Simulation summary

crystal; space group; method; remark; result
Ga1 Ni8; I4/mmm, No. 139; HSE; doubtful: the cell isn't fully relaxed; "density of states within about 0.2 eV of the Fermi level 0.403 states/eV per atom; spin polarisation near the Fermi level -43.60 %; largest spin moment on one atom 0.857 μB"
Mo8 Pd1; I4/mmm, No. 139; LDA; -; density of states within about 0.2 eV of the Fermi level 0.972 states/eV per atom